DFT results

Zr2TiSnN4Cl4 (No. 42) by PBE+rVV10L (remark: doubtful: it includes the strain energy of another functional's geometry) => mixing energy relative to ZrTiN2Cl2 and ZrSnN2Cl2 in the Pmm2 structure 0.792 meV per atom